Calculated properties

PBEsol run on ilmenite-type lithium niobate, Rh_Nb, 1 out of 8 finished: theoretical maximum bandgap in the neighbourhood of the Fermi energy = 2.026 eV, theoretical highest occupied to lowest unoccupied eigenvalue gap = 0.000 eV [measured: undoped LiNbO3 (R3c): band gap = 3.9 eV]
r2SCAN+D3(BJ) run on Zr2TiSnTe8 (space group #10), sheet, 2-layer finished: DOS within ~0.2 eV of EF = 0.261 states/eV per atom
AM05 run on Cs3H2Br (space group #164), Ba_Cs (next to 6 H), 1 out of 12 (remark: doubtful: it includes the strain energy of another functional's geometry) finished: substitutional energy = 0.41 eV
sX-LDA run on (11-20) Li2BaCaP2 surface (space group #164), thickness t = 4.4 Å finished: theoretical minimum direct band gap = 0.852 eV
TPSS run on (1 1 0) Al2AsBi surface (space group #122), thickness t = 4.3 Å finished: E_vac − E_CBM = 3.47 eV
HSE06 run on (1 1 0) Hf5RuRh4 surface (space group #123), thickness t = 9.3 Å finished: DOS within ~0.2 eV of EF = 0.363 states/eV per atom
HSE06 run on MgMnBi2S4Cl2 (space group #12) (remark: not the ground state) finished: unit-cell parameter a = 12.61 Å, cell parameter along the b axis = 3.860 Å, unit-cell parameter c = 9.514 Å
HSEsol+SOC run on (11-20) HfTiNbN3 surface (space group #156), thickness t = 9.3 Å finished: theoretical energy gap = 0.00 eV
vdW-DF2 run on zircon-type lutetium orthovanadate, Cd_Lu, 1 out of 8 finished: net spin magnetisation per cell = 0.936 Bohr magnetons, largest single-site spin moment (m_max) = 0.054 Bohr magnetons
PBEsol run on Cd2Si2As3P (space group #5) (remark: doubtful) finished: total (electronic + ionic) dielectric constant = 15.3
LDA run on silver thioarsenate (Ag3AsS4) (space group #31) finished: theoretical maximum bandgap in the neighbourhood of the Fermi energy = 0.699 eV, theoretical highest occupied to lowest unoccupied eigenvalue gap = 0.344 eV
HSE06 run on Mo6Ni7 (space group R-3m), (10-11) surface, 12.1 Å film finished: E_vac − EF = 4.40 eV
HSE06 run on Sc2NiAs (space group #38) (remark: doubtful: it includes the strain energy of another functional's geometry) finished: heat of formation = -1.05 eV per atom
mBEEF run on (0 1 0) Au3In4Sb2 surface (space group #71), thickness t = 9.4 Å finished: E_vac − EF = 4.63 eV
r2SCAN run on BaMgLa2O5 (space group #71) finished: heat of formation = -3.38 eV per atom
PBEsol run on InGaAl3P5 (space group #44) (remark: without LO-TO splitting) finished: highest Γ-point phonon frequency = 460 1/cm
HSE06 run on (1 0 0) Pt2NiZn surface (space group #139), thickness t = 5.8 Å (remark: doubtful: it includes the strain energy of another functional's geometry) finished: specific surface energy = 1.87 J/m^2
HSE06 run on CaFePN (space group #129) finished: DOS within ~0.2 eV of EF = 0.157 states/eV per atom
r2SCAN run on BaMgB2O5 (space group #5), Rb_Ba, 1 out of 6 finished: substitutional energy = 5.28 eV
r2SCAN run on SnZr2MoS8 (space group #12), Sn_Zr^0, supercell size: 24 atoms finished: DOS within ~0.4 eV of EF = 0.348 states/eV per atom
r2SCAN run on Ba2SrCaSe4 (space group #10), S_Se (next to 3 Ba, 2 Ca and 1 Sr), 1 out of 24 finished: theoretical maximum bandgap in the neighbourhood of the Fermi energy = 2.355 eV, theoretical highest occupied to lowest unoccupied eigenvalue gap = 2.355 eV
HSE06+D3(BJ) run on TiAl2Br8 (space group #15), Si_Al, 1 out of 8 (remark: doubtful) finished: theoretical maximum bandgap in the neighbourhood of the Fermi energy = 1.551 eV
r2SCAN run on Ba2Pt4AsP (space group #22) finished: DOS within ~0.4 eV of EF = 0.344 states/eV per atom, mixing enthalpy with respect to I41/amd BaPt2P and I41/amd BaPt2As = -8.989 meV/atom
r2SCAN+SOC run on Sc4MoAl3 (space group #139), V_Sc^0, supercell size: 32 atoms finished: DOS within ~0.4 eV of EF = 0.667 states/eV per atom